DFT results

interstitial H in amorphous InGaZnO4 of low density (5.24 g/cm³) (168-atom sample no. 4) was studied in DD-PBE0 + transition-state theory with r²SCAN prefactors (remark: a learned potential made the glass; the activation energy is too high, to judge by measurements; the highest saddle's energy is only estimated), where its log10 of the defect diffusion coefficient in cm²/s for charge state +1 at 100 °C equals -19.0, its log10 of the defect diffusion coefficient in cm²/s for charge state +1 at 200 °C equals -15.6, its log10 of the defect diffusion coefficient in cm²/s for charge state +1 at 300 °C equals -13.3 and its log10 of the defect diffusion coefficient in cm²/s for charge state +1 at 400 °C equals -11.7.